Simulation summary

freestanding ZnO thin film with (0001) orientation and 7 cation layers derived from the wurtzite structure (P63mc), 2×2 slab, 2 OH⁻ on the positive face and 2 H⁺ on the negative face, 1 Ca on the Zn sublattice per 36 Å² cell, in the outermost cation layer next to the H⁺-covered face by r2SCAN+rVV10 (remark: this method missed its lab check) => Ca segregation energy relative to the film center, negative when favorable -0.189 eV per Ca